Computed values

## mercury lead telluride (Hg2PbTe3) (Cmc21)
r2SCAN results
mass density: 7.036 g/cm³
mean NN distance: 2.874 Å
lattice constant a: 14.09 Å
lattice constant b: 8.872 Å
cell length c: 7.486 Å
Pb-site bond length averaged over the 4 nearest neighbours: 3.164 Å

## ZrW2VC4 (C2/m)
r2SCAN results
mass density: 10.81 g/cm³

## Pd2Co3Ni2 intermetallic (R3m)
PBEsol+DMFT results
largest screened d-shell local moment in the paramagnetic phase: 1.565 μB
largest unscreened (instantaneous) d-shell local moment: 1.877 μB
m*/m_band: 4.346

## LiGeP (R3m)
HSE06 results
electron effective mass: 0.30 m₀

## SbGaH6 (Fm-3m)
r2SCAN results
mass density: 3.155 g/cm³
mean NN distance: 1.801 Å
lattice constant a: 7.464 Å
first-shell ⟨d⟩ at the H site: 1.780 Å

## MnFe14Al intermetallic (Cmmm), ε_[001] = +1.5%, uniaxial
PBEsol results
DOS within ~0.4 eV of E_F: 1.041 states/eV per atom
spin polarisation near the Fermi level: 24.65 %
maximum site-projected spin moment: 2.192 μB
energy relative to the unstrained structure: 1.984 meV/atom
applied uniaxial stress (σ > 0 for tension): 3.986 GPa

## Pb2Mg6Se4Te3S (Fmm2)
CHGNet 0.3.0 (machine-learned potential) results
average volume per atom: 32 Å3/atom

## Mo4Re intermetallic (I4/m)
PBEsol results
average volume per atom: 15 Å3/atom